First-principles data

Formula  Symmetry  Theory  Remark  Result
ZnIn2Cl4  C2/m, no. 12  r²SCAN+rVV10  -  mean distance from the Zn site to its 6 nearest neighbours 2.462 Å
BaCa2Y  P4/mmm, no. 123  MACE-MPA-0 (machine-learned potential)  doubtful: it relaxed to a cell whose proportions differ from the given one's by over 8%  bulk modulus 18 GPa